Within r²SCAN, Cs₂LiSbI₆ (space group Fm-3m, cubic) (+1.5% biaxial strain in the (001) plane) is found to have a CBM effective mass of 0.37 m_0.